Hf2ZrCN (R3m), (11-20) surface, 6.5 Å film | r2SCAN meta-GGA | mean density of states in a window of roughly ±0.2 eV centred on EF: 0.756 states/eV per atom